DFT results

LaScAl₂O₆ (#121), at a pressure of 1.5 GPa
functional: SCAN
average electron effective mass: 1.24 m_0

Al3PAs2 (Imm2)
functional: r2SCAN+D3(BJ)
remark: doubtful
average electron effective mass: 0.32 m_0

BaPbTi₂O₆ (#25), +3% biaxial strain in (100), no Poisson relaxation
functional: AM05
remark: doubtful: it relaxed to a cell whose proportions differ from the given one's by over 8%
average electron effective mass: 0.80 m_0

In3AlN4 (Pm)
functional: r2SCAN+D4
average electron effective mass: 0.11 m_0

ordered Cd₀.₇₅Zn₀.₂₅S₀.₂₅Se₀.₇₅ (#8), +3% isotropic strain within the (001) plane
functional: DFT (PBE)
average electron effective mass: 0.07 m_0

ZrPtS₂Se₂, 2D sheet, ε = +4.5% along the shortest lattice translation, zero transverse strain
functional: MS2
average electron effective mass: 0.43 m_0

MgO (Fm-3m), -3% uniaxial strain along [111]
functional: DFT-LDA
average electron effective mass: 0.37 m_0

TlGeI₃ (#160), +1.6% [0001] uniaxial strain, lateral dimensions fixed
functional: GLLB-SC
average electron effective mass: 0.46 m_0

Ge2SSe, sheet
functional: r2SCAN+rVV10
remark: doubtful: it relaxed to a cell whose proportions differ from the given one's by over 8%
average electron effective mass: 0.43 m_0

ordered W₀.₅Mo₀.₅S₀.₂₅Te₁.₇₅ (#6), [100] axis strained uniaxially by -1%
functional: rev-vdW-DF2
remark: doubtful
average electron effective mass: 0.52 m_0

ordered InTe₀.₂₅Se₀.₅S₀.₂₅ (#156)
functional: PBE+D3(BJ)
remark: doubtful: the gap is so narrow that the bands may be inverted
average electron effective mass: 0.05 m_0

ordered Cd₀.₂₅Zn₀.₇₅S (#156), +3% isotropic strain within the (0001) plane
functional: DFT (PBEsol)
average electron effective mass: 0.15 m_0

Pb₂SiSe₄ (#14), -1.5% isotropic strain within the (001) plane
functional: DFT (PBEsol)
average electron effective mass: 0.47 m_0

YAlGa₂N₄ (#6)
functional: r2SCAN+D3(BJ)
average electron effective mass: 0.23 m_0

Pb₃HfZr₂O₉ (#156)
functional: DFT (PBEsol)
average electron effective mass: 0.35 m_0

aluminium niobate (#44), +3% biaxial strain in (001), no Poisson relaxation
functional: DFT (PBEsol)
remark: doubtful
average electron effective mass: 3.71 m_0

ordered Sc₀.₅In₀.₅N (#166)
functional: DFT (PBEsol)
average electron effective mass: 0.69 m_0

GeSi₂ (#164), +2% biaxial strain in (0001), no Poisson relaxation
functional: r2SCAN meta-GGA
average electron effective mass: 0.28 m_0

SiO2 (P6222), +3% biaxial strain in the (10-10) plane
functional: DFT (PBEsol)
average electron effective mass: 0.52 m_0
measured: SiO2 (amorphous): electron mass = 0.5 m_e (film, tunnelling effective mass, thermally grown thin oxide, Fowler-Nordheim tunnelling)

BaZnOSe (#6), +3% biaxial strain in (001), no Poisson relaxation
functional: PW91
average electron effective mass: 0.36 m_0

Sn₃S₅Se (#156)
functional: PBE+D3(BJ)
average electron effective mass: 0.36 m_0

hawleyite (cadmium sulphide), +3% biaxial strain in (111), no Poisson relaxation
functional: DFT-LDA
average electron effective mass: 0.08 m_0
measured: unstrained CdS (P63mc): electron mass = 0.2 m_e (at Γ)

ZrCl4 (P2/c), -2% uniaxial strain along [100]
functional: r2SCAN+rVV10
remark: doubtful
average electron effective mass: 3.15 m_0

SrCaTiO₄ (#107)
functional: DFT-LDA
remark: doubtful
average electron effective mass: 0.58 m_0

Hf₃GeO₈ (#25), at a pressure of 3 GPa
functional: DFT (PBEsol)
average electron effective mass: 0.45 m_0

Sc4InN5 (C2/m), +2% biaxial strain in the (001) plane, other dimensions held
functional: r2SCAN meta-GGA
average electron effective mass: 0.44 m_0

hafnium germanate (#65)
functional: DFT (PBE)
average electron effective mass: 0.30 m_0

Sc₂SeTe₂, 2D sheet, ΔL/L_0 = +3% along the in-plane direction orthogonal to a shortest lattice vector, other dimensions clamped
functional: optB88-vdW
remark: doubtful
average electron effective mass: 0.60 m_0

K2HgF4 (I4/mmm)
functional: DFT (PBEsol)
average electron effective mass: 0.68 m_0

calcite-type cadmium carbonate, +1.5% isotropic strain within the (101̄0) plane
functional: DFT (PBEsol)
average electron effective mass: 0.58 m_0

Sc₂InN₃ (#164)
functional: DFT (PBEsol)
average electron effective mass: 0.51 m_0

LiFeMn₂O₆ (#146)
functional: DFT (PBEsol)
remark: doubtful
average electron effective mass: 3.22 m_0